A C–vacancy defect pair (C_{N}–V_{B}) in h-BN was studied in r2SCAN (remark: C_N–v_B(+1) can rearrange into a lower defect; C_N–v_B can rearrange into a lower defect; v_B can rearrange into a lower defect), where its pairing energy ((C_{N}–V_{B})^{+1} formed from C_{N}^{+1} + V_{B}^{0}, energy cost of separating the pair) equals 4.68 eV.
Within r2SCAN with HSE06 band edges, a Zn vacancy (V_{Zn}) in BaZn2(PO4)2 (P2_1/c) (lattice site 4e (0.43, 0.07, 0.71), growth environment where the defect forms most readily) is found to have a formation energy at the VBM for charge state +2 of 2.76 eV, a formation energy at the VBM for charge state +1 of 3.78 eV, a formation energy at the VBM for charge state 0 of 4.37 eV, a formation energy at the VBM for charge state -1 of 4.93 eV and a formation energy at the VBM for charge state -2 of 7.76 eV.
Within r2SCAN+U, BaNiO2 (010) (Cmcm) (top layer Ba, then 2 O, from the bulk band edges) is found to have an ionization energy of 2.29 eV.
N on P's site in In3AsP2 (Cc) (site 4a at 0.38 0.42 0.13, in the growth that favours it most) was studied in r2SCAN+rVV10 with HSE06 band edges, where its formation energy at the VBM for charge state 0 equals 1.47 eV and its formation energy at the VBM for charge state -1 equals 3.24 eV.
ZrNi4In (100) (F-43m) (top layer half a plane of Zr, then 2 Ni) was studied in r2SCAN, where its average surface stress (fxx + fyy)/2 (positive in tension) equals 1.8 N/m.
Within DD-RSH-CAM, an Ag self-interstitial (Ag_{i}) in Ag2Mo2O7 (P-1) (remark: further charges may be stable) is found to have a charge-state transition level (+1/0) referenced to the VBM of 3.25 eV and a charge-state transition level (+1/0) under the CBM of 0.82 eV.
Within r2SCAN+rVV10, SiS2 (P2_1/c) is found to have an energy per unit area required to peel a layer from the bulk of 15.0 meV/Å^2, an exfoliation energy of 59 meV atom⁻¹, a monolayer ionization energy of 6.71 eV and a monolayer electron affinity of 2.87 eV.
Within r2SCAN, CuZn2IrO6 (001) (P2_1/c) (top layer Zn, then O, from the bulk band edges) is found to have a CBM depth below vacuum of 5.10 eV.